First-principles data

Within r²SCAN on HSE06 geometries, the Fe-H pair (Fe_i–H_i) in silicon-I (charge +2, spin 3/2, about Cs symmetry, nucleus: Si with 4 Si at 2.36 to 2.41 Å and 1 Fe at 2.77 Å, 2.77 Å from the atom with the most spin, mean of 2 alike) (remark: the isotropic part lacks core polarization) is found to have an isotropic ²⁹Si hyperfine parameter A_iso of -5.01 MHz and an anisotropic HF interaction constant b for ²⁹Si (defined by A∥ = a + 2b) of -0.45 MHz.